DFT results

Crystal  Space group  Case  Functional  Remark  Result
monoclinic Ga2O3  -  complex formed by a Hf dopant on a Ga site and a N dopant on an O site  r2SCAN meta-GGA  -  (2+/3+) thermodynamic transition level above the valence band edge 0.01 eV; (+/2+) thermodynamic transition level above the valence band edge 0.29 eV; (0/+) thermodynamic transition level above the valence band edge 0.95 eV
BaTi5O11  No. 14  C dopant on an O site, on the 4e position, fractional coordinates 0.21, 0.57, 0.67  r2SCAN with HSE06 band edges  further charges may be stable  (2−/4+) thermodynamic transition level above the valence band edge 3.30 eV; (2−/4+) thermodynamic transition level below the conduction band edge 0.98 eV
orthorhombic MgGeN2  No. 33  N vacancy defect, Wyckoff position 4a (0.1, 0.14, 0.41)  DD-RSH-CAM  -  (−/0) thermodynamic transition level above the valence band edge 4.02 eV; (−/0) thermodynamic transition level below the conduction band edge 0.84 eV
ordered Cd0.75Zn0.25Te  No. 121  In dopant on a Cd site, Wyckoff 4d, x = 0, y = 0.5, z = 0.25  HSE06 hybrid DFT  -  (0/+) thermodynamic transition level above the valence band edge 1.70 eV; (0/+) thermodynamic transition level below the conduction band edge 0.01 eV